First-principles data

HSE06 hybrid DFT run on monoclinic GeHfSn₄N₈ (space group Pm, #6) (remark: doubtful: it includes the strain energy of another functional's geometry) finished: energy of mixing from GeSn5N8 and GeHf5N8 in the Pm structure = 14.06 meV/atom